First-principles data

Task: estimate the OFR2 result for a neutral Ir monovacancy (VIr) in HfIrRhSn (I-4m2) (supercell of 32 atoms) (remark: doubtful: the average over energy may be far from the value at the Fermi level itself, and can even change the other way).
Answer: density of states within about 0.4 eV of the Fermi level 0.339 states/eV per atom

Q: What does r²SCAN give for V4CrMn3 (110) (P4/mmm) (film 4.0 angstroms in thickness)?
A: The work function is 4.67 eV.

Q: What does HSE06 give for K5H3F2 (010) (C2/m) (film 3.8 angstroms in thickness)?
A: The ionization energy is 4.04 eV.

Q: What does HSE06 give for Cd incorporated on the Ru sublattice (CdRu) (site 2 of 2) in nine-layer rhombohedral barium ruthenate (1/6 substitution) (remark: doubtful: it includes the strain energy of another functional's geometry)?
A: The substitution energy is 1.50 eV.

Q: What does OFR2 give for Ru2Al3 (110) (I4/mmm) (film 4.3 angstroms in thickness)?
A: The density of states within about 0.2 eV of the Fermi level is 0.915 states/eV per atom.

Q: What does PET-MAD-S 1.6+D3(BJ) (machine-learned potential) give for K3YCl6 (R-3)?
A: The volume is 31.9 Å³/atom.

Q: What does r2SCAN-L give for Ru incorporated on the Co sublattice (RuCo) (site 2 of 4) in Rh3Co7 (P-6m2) (Ru doping level: 4.76%)?
A: The density of states within about 0.4 eV of the Fermi level is 1.061 states/eV per atom, the spin polarisation near the Fermi level is -30.24 %, the net spin moment of the cell is 41.63 μB and the largest spin moment on one atom is 1.863 μB.

Task: estimate the PBEsol result for PtAl4Ga (P4/mmm).
Answer: bulk modulus 102 GPa

Q: What does HSE06 give for Sn incorporated on the Sb sublattice (SnSb) in Ga3PAsSb (P21) (1/8 substitution)?
A: The calculated widest gap near the Fermi level is 0.576 eV and the calculated gap between filled and empty levels is 0.000 eV.

Q: What does PBEsol+DMFT give for Mn3IrSi (P213)?
A: The largest lasting moment of a d shell in the paramagnet is 2.490 μB and the largest instantaneous moment of a d shell is 2.983 μB.

Task: estimate the HSE06 result for Rb2OsO4 (I-42m).
Answer: lattice constant a 6.596 Å, lattice constant c 8.331 Å, density 3.896 g/cm³, mean distance to the nearest neighbour 2.085 Å and shortest distance between two atoms 1.778 Å

Q: What does r²SCAN give for LaCuO3 (010) (Pbcm) (film 12.6 angstroms in thickness)?
A: The electron affinity is 4.01 eV.